Q: What does r²SCAN give for the (010) facet of K2BC3N3 in Fdd2, orthorhombic (10.0 Å thick layer)?
A: The surface energy is 0.22 J/m².

Q: What does HSE give for Zr at the Ta position (12-fold site) in Ta3B2 in P4/mbm, tetragonal (1 out of 24) (remark: doubtful: the average over energy may be far from the value at the Fermi level itself, and can even change the other way)?
A: The density of states within about 0.4 eV of the Fermi level is 0.240 states/eV per atom.